[r2SCAN] trigonal Sc2CF2 [P-3m1]: magnetization M = 0.00 μB/atom
[r2SCAN] tetragonal Ni4Lu2SiP3 [P4mm]: magnetization M = 0.00 μB/atom